a-InGaZnO4 at a low density of 4.75 g/cm³, Ga atom (bonded to 4 O; 3.04 Å from the defect) at interstitial H (charge -1; as a hydroxyl; nearest metals In at 2.6 Å, Zn at 2.7 Å, In at 2.7 Å, Ga at 3.0 Å and Ga at 3.1 Å)
functional: DFT (r2SCAN)
remark: such values missed their lab check; a learned potential made the glass; metals trap two of the electrons, and in HSE06 such forms are almost never as stable as charge +1; the sign means little, as η is near 1
quadrupole interaction constant C_Q of the ⁷¹Ga nucleus: 9.1 MHz
electric-field-gradient (EFG) asymmetry η: 0.98